| Crystal | Space group | Case | Functional | Remark | Result |
|---|---|---|---|---|---|
| orthorhombic Cd<sub>2</sub>Hg<sub>3</sub>S<sub>3</sub>Se<sub>2</sub> | #44 | - | r²SCAN+D3(BJ)-ATM | doubtful: the gap is so narrow that the bands may be inverted | electron band mass 0.03 m_e |
| cubic MgGa<sub>3</sub> | #221 | (111) surface, 7.2 Å film | r2SCAN meta-GGA | doubtful: the k-mesh, or the interpolation on it, may be too coarse | electronic DOS in a window of about ±0.2 eV centered on the Fermi energy 0.475 states/eV per atom |
| orthorhombic MgZn<sub>2</sub>S<sub>2</sub>Se | #44 | (010) surface, 11.8 Å film | GGA-PBEsol | - | ionization energy 5.94 eV |
| monoclinic NiAuTe<sub>4</sub> | #10 | arsenic-for-gold substitution (As<sub>Au</sub>), 1 in 4 | r2SCAN meta-GGA | - | electronic DOS in a window of about ±0.4 eV centered on the Fermi energy 0.487 states/eV per atom |
| tetragonal Sc<sub>5</sub>CoAg<sub>4</sub> | #123 | - | GGA-PBEsol | - | volume 18.4 Å3/atom |
| monoclinic CuAg<sub>2</sub>TaSSe<sub>3</sub> | #8 | - | r2SCAN meta-GGA | - | B<sub>0</sub> 26 GPa |
| Na3B20 | P2/m | C substituting for B (site 2 of 6), 1 in 40 | GGA-PBEsol | - | electronic DOS in a window of about ±0.4 eV centered on the Fermi energy 0.047 states/eV per atom |
| monoclinic In<sub>6</sub>GaAs<sub>2</sub>PSb<sub>4</sub> | #8 | - | GGA-PBEsol | - | energy of mixing ΔE<sub>mix</sub> (reference states: In<sub>6</sub>GaAs<sub>3</sub>Sb<sub>4</sub> and In<sub>6</sub>GaP<sub>3</sub>Sb<sub>4</sub>, both in space group Cm) -1.513 meV/atom |